First-principles data

With ωB97M-V/SMD//B3LYP-D4, we obtain for the oxidation of the Ge–Si bond in Ge(OH)3-SiH3 (a cluster model of SiGe) by aqueous H2O2 in the presence of NH3 (3 extra explicit H2O, preassociated etchant at 1 mol/L, multistep oxidation) (remark: this method missed its lab check; no saddle was found, so a constrained structure stands in for it) a G(TS2) − G(separated reactants) for the Ge–Si bond-breaking step at 25 °C of 26.7 kJ/mol.